DFT results

We ran r2SCAN+rVV10 on a surface W atom (bonded to 10 W, and to Si of the adsorbate; 0.1 Å above the adsorbate-free surface's top heavy atom; one of 3 alike) beside reacted SiCl2 (split into ClSi (on W) and Cl (on W)) on bare W(110) (coverage 0.88 per nm²) (remark: other products may be lower) and found that its shortest W–W bond is 2.72 Å, its length of the longest tungsten–tungsten bond is 3.20 Å and its W–Si(ads) bond length is 2.86 Å.